Calculated properties

compound  case  theory  remark  ionization potential change ΔI compared with the bare slab (bulk valence band top to vacuum level, both faces averaged) [eV]
freestanding Hf₀.₅Zr₀.₅O₂ membrane with (010) faces and 6 cation layers, derived from the polar oIII polymorph (Pca2_1)  polar axis along c, alternating Hf and Zr planes, 1 H₂O adsorbed per 27 Å² surface cell on each side  HSE06 on r2SCAN+rVV10 geometries  not checked against measurements; the bare film is only metastable; sensitive to the arrangement of H  -0.81